Calculated properties

We ran DFT-PBEsol on V_Zn (q = 0) (site 1 of 2) in a sheet of In2Zn2S5 (periodic cell with 36 atoms) (remark: doubtful) and found that its net spin magnetic moment per cell is 0.222 μ_B and its maximum local spin moment is 0.310 μ_B.
We ran DFT-r2SCAN on In substituting for Si in gamma-Y2Si2O7 (P21/c) (1 in 8) and found that its net spin magnetic moment per cell is 1 μ_B and its maximum local spin moment is 0.209 μ_B.
We ran MS0 on Cs substituting for Rb (12-fold site) in Rb3CrH6 (Fm-3m) (1 in 12) and found that its net spin magnetic moment per cell is 12 μ_B and its maximum local spin moment is 2.892 μ_B.
We ran DFT-r2SCAN on N substituting for O (4-fold site) in Zr3TiO8 (P-43m) (12.5% N) and found that its net spin magnetic moment per cell is 1 μ_B and its maximum local spin moment is 0.524 μ_B.
We ran DFT-PBEsol on Bi_Se in NbNa3S2Se2 (Fmm2) (site fraction 1/8) and found that its net spin magnetic moment per cell is 1 μ_B and its maximum local spin moment is 0.292 μ_B.
We ran TM on Sr_Zr in monoclinic zirconia (site fraction 1/8) (remark: doubtful: the moment doesn't fit the electron count, so bands are partly filled on this k-mesh) and found that its net spin magnetic moment per cell is 0.997 μ_B and its maximum local spin moment is 0.371 μ_B.
We ran DFT-PBEsol on a vanadium dopant on an indium site in cadmium indate (CdIn2O4) (I41/amd) (site fraction 1/8) (remark: doubtful: the moment doesn't fit the electron count, so bands are partly filled on this k-mesh) and found that its net spin magnetic moment per cell is 1.669 μ_B and its maximum local spin moment is 1.339 μ_B.
We ran DFT-PBEsol on V_H (q = 0) in BiInRbH (R3m) (periodic cell with 32 atoms) (remark: doubtful: the moment doesn't fit the electron count, so bands are partly filled on this k-mesh) and found that its net spin magnetic moment per cell is 0.721 μ_B and its maximum local spin moment is 0.116 μ_B.
We ran EV93 on Pb_Cu in GaCrCu2O4 (C2/m) (site fraction 1/8) (remark: doubtful) and found that its net spin magnetic moment per cell is 0.000 μ_B and its maximum local spin moment is 2.775 μ_B.
When C_Se in rock-salt magnesium selenide (site fraction 1/27) is calculated with DFT (LDA), the net spin magnetic moment per cell is 2 μ_B and the maximum local spin moment is 1.069 μ_B.
We ran DFT-PBEsol on P_S in Al2SSe2 (I41md) (site fraction 1/6) and found that its net spin magnetic moment per cell is 1 μ_B and its maximum local spin moment is 0.432 μ_B.
When Vac_N (q = 0) (site 1 of 3) in VS2N3Br2 (P-1) (periodic cell with 32 atoms) is calculated with rVV10, the net spin magnetic moment per cell is 1 μ_B and the maximum local spin moment is 0.525 μ_B.
When P substituting for S in Mo2SSe2Te (P-6m2) (25% P) is calculated with optB88-vdW (remark: doubtful), the net spin magnetic moment per cell is 0.003 μ_B and the maximum local spin moment is 0.001 μ_B.
We ran TASK on As_O in titanium dioxide-II (site fraction 1/32) and found that its net spin magnetic moment per cell is 1 μ_B and its maximum local spin moment is 0.550 μ_B.
When Ge_Mn in Al4Mn3YO12 (Im-3) (site fraction 1/6) is calculated with DFT-PBEsol (remark: not the ground state; doubtful: the moment doesn't fit the electron count, so bands are partly filled on this k-mesh), the net spin magnetic moment per cell is 20.51 μ_B and the maximum local spin moment is 4.202 μ_B.
We ran LDA+U on Np_Na (q = 0) (site 2 of 3) in NpNa5O6 (C2/m) (periodic cell with 36 atoms) and found that its net spin magnetic moment per cell is 6 μ_B and its maximum local spin moment is 2.414 μ_B.
When Cu_Ta in fergusonite yttrium tantalate (C2/c) (25% Cu-doped) is calculated with DFT-PBEsol, the net spin magnetic moment per cell is 2 μ_B and the maximum local spin moment is 0.557 μ_B.
When Ti_Cu in chalcopyrite copper gallium telluride (site fraction 1/8) is calculated with DFT-PBEsol (remark: doubtful: the moment doesn't fit the electron count, so bands are partly filled on this k-mesh), the net spin magnetic moment per cell is 2.184 μ_B and the maximum local spin moment is 1.306 μ_B.
We ran DFT-r2SCAN on Zn substituting for Ga in Na3GaI4 (I4/mmm) (1 in 4) (remark: doubtful: the moment doesn't fit the electron count, so bands are partly filled on this k-mesh) and found that its net spin magnetic moment per cell is 0.778 μ_B and its maximum local spin moment is 0.387 μ_B.
We ran DFT-HSE06 on Ge_V in aluminum vanadate (AlVO4) (F-43m) (site fraction 1/4) and found that its net spin magnetic moment per cell is 1 μ_B and its maximum local spin moment is 0.188 μ_B.
We ran rVV10 on Si_Sb (site 1 of 2) in antimony trisulfide (Sb2S3) (P21/c) (site fraction 1/16) and found that its net spin magnetic moment per cell is 1 μ_B and its maximum local spin moment is 0.222 μ_B.
When Vac_O (q = 0) (site 5 of 8) in lithium trivanadate (LiV3O8) (P21/m) (periodic cell with 48 atoms) is calculated with DFT-PBEsol (remark: doubtful: the moment doesn't fit the electron count, so bands are partly filled on this k-mesh), the net spin magnetic moment per cell is 1.333 μ_B and the maximum local spin moment is 0.254 μ_B.
We ran AM05 on As substituting for S in MnHgC4N4S4 (I-4) (1 in 8) and found that its net spin magnetic moment per cell is 11 μ_B and its maximum local spin moment is 3.779 μ_B.
We ran DFT-HSE06 on In_Sn in thallium tin trichloride (TlSnCl3) (R3c) (site fraction 1/6) (remark: doubtful) and found that its net spin magnetic moment per cell is 0.500 μ_B and its maximum local spin moment is 0.222 μ_B.
When Bi_Se in AgLaSeTe (R-3m) (site fraction 1/8) is calculated with Hartree-Fock, the net spin magnetic moment per cell is 1 μ_B and the maximum local spin moment is 0.388 μ_B.
When P_Si in copper metasilicate (CuSiO3) (Pmma) (25% P-doped) is calculated with DFT (LDA) (remark: not the ground state), the net spin magnetic moment per cell is 3.001 μ_B and the maximum local spin moment is 0.500 μ_B.
When Fe substituting for B in zinc-blende BP (F-43m) (1 in 27) is calculated with r2SCAN-L, the net spin magnetic moment per cell is 0.998 μ_B and the maximum local spin moment is 0.795 μ_B.
We ran r2SCAN+rVV10 on Ag_W in hexagonal tungsten trioxide (P6/mmm) (site fraction 1/6) (remark: doubtful: the moment doesn't fit the electron count, so bands are partly filled on this k-mesh) and found that its net spin magnetic moment per cell is 1.222 μ_B and its maximum local spin moment is 0.118 μ_B.
When a neutral H vacancy (2-fold site) in KH3Cu2Se2O10 (C2/m) (36-atom cell) is calculated with r2SCAN+D3(BJ) (remark: doubtful), the net spin magnetic moment per cell is 5 μ_B.
We ran DFT-HSE06 on Se_Bi (12-fold site) in Bi2Ba5O2 (P4/mmm) (site fraction 1/8) (remark: doubtful) and found that its net spin magnetic moment per cell is 1 μ_B.
We ran DFT-r2SCAN on Zn_Si (site 1 of 2) in keatite (silica) (site fraction 1/12) and found that its net spin magnetic moment per cell is 2 μ_B and its maximum local spin moment is 0.417 μ_B.
When V_Al (q = 0) (site 3 of 3) in Al3Ag3Co (R3m) (periodic cell with 28 atoms) is calculated with DFT-PBEsol (remark: doubtful: the cells may differ in a second way, such as a distortion that only some of them made, so their differences needn't come from the stated change), the net spin magnetic moment per cell is 3.637 μ_B and the maximum local spin moment is 0.974 μ_B.